{"formula": "V at the Σ5 (310)[001] symmetric tilt grain boundary in fcc Cu", "case": "substituting on the most open Cu site, one solute atom per 0.81 nm²", "xc": "r²SCAN", "remark": "this method missed its lab check", "segregation energy from substitutional solution in bulk copper (negative when the solute is bound) [eV]": -0.65}
{"formula": "gallium at the coincidence-lattice interface of copper (111) with the (0001) face of β-phase Si3N4", "case": "substitution at the most compressed Cu site, coverage one solute per 0.50 nm², 9 and 1 surface cells matched, relative rotation 0°, Si3N4 strained -0.3% and -0.3%", "xc": "r²SCAN", "remark": "not checked against measurements; an idealized interface, with no sites tried inside the Si3N4", "segregation energy from substitutional solution in bulk copper (negative when the solute is bound) [eV]": 0.03}
{"formula": "gallium at the coincidence-lattice interface of copper (111) with the titanium-terminated (111) face of TiN", "case": "on the most loosely packed Cu site, 0.66 nm²/solute, 4:3 matched surface cells, rotated 30°, TiN strained by -2.4%/-2.4%", "xc": "r²SCAN", "remark": "not checked against measurements; an idealized interface, with no sites tried inside the TiN", "segregation energy from substitutional solution in bulk copper (negative when the solute is bound) [eV]": -0.14}
{"formula": "interfacial V in the Cu(111)/Ta-TaN(0001) coincidence interface (Ta-terminated TaN, WC structure type)", "case": "on the most loosely packed Cu site, 0.66 nm²/solute, 4:3 matched surface cells, rotated 30°, TaN strained by -0.6%/-0.6%", "xc": "r²SCAN", "remark": "not checked against measurements; an idealized interface, with no sites tried inside the TaN", "segregation energy from substitutional solution in bulk copper (negative when the solute is bound) [eV]": -0.50}